DFT results

[PET-OMAD-S (machine-learned potential)] Zr2IrRu3 [R-3m], (0001) in-plane biaxial strain of -0.75%: atomic volume = 16.0 Å³/atom